{"compound": "trigonal ordered SnSe1.25S0.75", "space_group": "P3m1, trigonal", "method": "vdW-DF-C09", "remark": "doubtful: it includes the strain energy of another functional's geometry", "relative energy taking the Cm atomic ordering with 58% unlike-species pairs as zero [meV atom⁻¹]": 2.459}